First-principles data

According to SevenNet-0 (machine-learned potential), MoNb$_{4}$Hf (Amm2) has a transverse speed of sound in a polycrystal of 1.047 km/s and an elastic Debye temperature of 135.1 K. At the DFT-PBEsol level, Ni$_{4}$PdSr (P$\bar{6}$m2) shows a transverse speed of sound in a polycrystal of 2.675 km/s and an elastic Debye temperature of 362.6 K. According to DFT-HSE06, GaAg$_{2}$EuGe (I4mm) has a transverse speed of sound in a polycrystal of 1.994 km/s and an elastic Debye temperature of 237.8 K. According to DFT-PBEsol, ZrSnNa$_{2}$Se$_{2}$S$_{2}$ (P2/m) has a transverse speed of sound in a polycrystal of 2.506 km/s and an elastic Debye temperature of 291.0 K.